Computed values

crystal & space group & functional & one-dimensional rms displacement of Zr atoms at 0 K [Å] & one-dimensional rms displacement of O atoms at 0 K [Å] & one-dimensional rms displacement of N atoms at 0 K [Å] \\
\hline
N$_{2}$OZr$_{2}$ & I4/mmm & r2SCAN & 0.033 & 0.072 & 0.053 \\